HSE06 ΔSCF on r²SCAN+rVV10 geometries run on hydroxylated α-cristobalite SiO2(101) (single silanols, 4.9 OH/nm²), surface O atom (bonded to Si, and to Hf of the adsorbate; 0.3 Å below the adsorbate-free surface's top heavy atom) beside the adsorbed product of the step O-Hf(NEtMe)3* + H2O → O-Hf(NEtMe)2(OH)* + HNEtMe (earlier: Hf(NEtMe)4 binds at O-H and loses NEtMe as HNEtMe), adsorbate coverage of 0.61 per nm² (remark: its lab check passed, but had no case like this; the product may have lower forms) finished: EB(O 1s) (adsorbate-free surface E_vac = 0, calibrated to one experimental line) = 536.38 eV, ΔEB(O 1s) relative to the substrate line = -1.57 eV